crystal & space group & case & theory & remark & ²⁹Si isotropic hyperfine coupling constant [MHz] & axial component b of the ²⁹Si hyperfine tensor (A∥ = a + 2b) [MHz] \\
\hline
quartz (SiO$_{2}$) & P3$_{2}$21 & Sn–C defect pair (Sn$_{\mathrm{Si}}$–C$_{\mathrm{Si}}$), charge +1, spin 1/2, about C1 symmetry, nucleus: Si with 4 O at 1.60 to 1.67 Å, 1.67 Å from the atom with the most spin & HSE & the isotropic part lacks core polarization & 38.9 & -0.95 \\
β-Si3N4 & P63/m & Al on Si's site next to interstitial O, charge 0, spin 1/2, about C1 symmetry, nucleus: Si with 4 N at 1.73 to 1.74 Å, 3.29 Å from the atom with the most spin & DD-PBE0 on HSE06 geometries & the isotropic part lacks core polarization & 15.0 & -0.52 \\
4H-SiC & - & vacancy–N defect pair (Vac$_{\mathrm{C}}$–N$_{\mathrm{C}}$), 4H polytype, charge 0, spin 1/2, on the hexagonal site of C and the quasi-cubic site of C, about Cs symmetry, nucleus: Si with 4 C at 1.87 to 1.90 Å, 3.06 Å from the atom with the most spin, mean of 2 alike & PBEsol on HSE06 geometries & rough, as it's sensitive to the k-mesh; the isotropic part lacks core polarization & -6.21 & -2.49 \\
diamond cubic Si & - & Pt–B defect pair (Pt$_{\mathrm{Si}}$–B$_{\mathrm{Si}}$), charge 0, spin 1/2, about C3v symmetry, nucleus: Si with 1 B at 2.07 Å and 3 Si at 2.38 to 2.40 Å, 2.07 Å from the atom with the most spin, mean of 3 alike & HSE & rough, as it's sensitive to the k-mesh; the isotropic part lacks core polarization & 14.6 & 0.64 \\
zinc-blende SiGe & F-43m & Cu on Si's site, an ordered alloy, charge 0, spin 1/2, about Cs symmetry, nucleus: Si with 4 Ge at 2.40 to 2.41 Å, 2.4 Å from the atom with the most spin & PBEsol on HSE06 geometries & not the lowest state that a search found; not HSE06's ground state; probably depends on the cell's size; a mean over unlike nuclei or directions; sensitive to the k-mesh; the isotropic part lacks core polarization & -8.63 & -3.18 \\
sinoite (Si$_{2}$N$_{2}$O) & - & silicon–nitrogen divacancy (Vac$_{\mathrm{Si}}$–Vac$_{\mathrm{N}}$), charge 0, spin 1/2, about C1 symmetry, nucleus: Si with 2 O at 1.64 to 1.66 Å and 2 N at 1.76 to 1.80 Å, part of the defect, 3.3 Å from the atom with the most spin & r2SCAN on HSE06 geometries & the isotropic part lacks core polarization & 0.35 & -0.35 \\
InGaZnO$_{4}$ & P2/m & O–Si defect pair (O$_{\mathrm{i}}$–Si$_{\mathrm{Ga}}$), Ga and Zn ordered in rows, charge 0, spin 1/2, about C1 symmetry, nucleus: Si with 5 O at 1.70 to 1.74 Å, part of the defect, 1.7 Å from the atom with the most spin & PBEsol on HSE06 geometries & this charge is never the stable one; the isotropic part lacks core polarization & 25.6 & 0.85 \\